Calculated properties

trigonal Al4N3P (space group P3m1) (under 9 GPa pressure) was studied in r²SCAN+rVV10, where its density of states within about 0.2 eV of the Fermi level equals 0.038 states/eV per atom.